First-principles data

At the RPBE//rev-vdW-DF2 level, the reaction ZrCp2* → Zr(cyclo[CCHCHCHCH])(Cp)* + H* on Al-terminated D023-ZrAl3(110) (remark: this method puts whole depositions too far uphill; an adsorbate's ring lies on the surface, and has nearly left its metal) shows a surface reaction energy ΔE, each adsorbate in its own cell of -0.37 eV.

At the rev-vdW-DF2 level, the reaction Hdmap* → dmap* + H* on Al/Cu-terminated θ-CuAl2(101) (Hdmap: 1-dimethylamino-2-propanol, dmap: 1-dimethylamino-2-propoxide) (remark: not checked against measurements) shows a surface reaction energy ΔE, each adsorbate in its own cell of -0.94 eV.

According to rev-vdW-DF2, the reaction Hf(MeCp)2(NH3)* → Hf(MeCp)2(NH2)* + H* on Hf/N-terminated HfN(100) (remark: this method puts whole depositions too far uphill) has a surface reaction energy ΔE, each adsorbate in its own cell of -1.99 eV.

According to r2SCAN+rVV10, the reaction MeOH → OMe* + H* (dissociative adsorption) on bare α-quartz SiO2(0001), closed by siloxane bridges (1.44 nm² cell) (remark: not checked against measurements) has a ΔE from isolated reactants to the product in its lowest-energy configuration found of -0.78 eV.